We ran DFT (r2SCAN) on potassium nickel(IV) periodate in P312, #149 (T = 300 K) and found that its median heat-carrier MFP is 26 nm, its median v_g of heat-carrying phonons is 3.0 km s⁻¹ and its median lifetime of the phonons responsible for heat conduction is 8.7 ps.

When electrons as charge carriers in S3 Se1 Zn4 in R3m, #160 is calculated with HSE06 + spin-orbit coupling, the thermopower at 900 K for a doping level of 1e+18 cm⁻³ is -425 μV/K, the thermopower at 900 K for a doping level of 1e+19 cm⁻³ is -233 μV/K and the thermopower at 900 K for a doping level of 1e+20 cm⁻³ is -84 μV/K.

When InSbSe in Cm is calculated with hybrid DFT (HSE06), the high-frequency dielectric constant is 11.4, the RI is 3.38, the double refraction is 0.472, the reflectance in the transparent region below the gap is 0.295 and the electronic polarisability is 16.4 Å³ per formula unit.

When Al1 F1 O4 S1 in C2/c, #15 is calculated with DFT (r2SCAN), the highest LO frequency of the IR-active modes is 1305 cm^-1.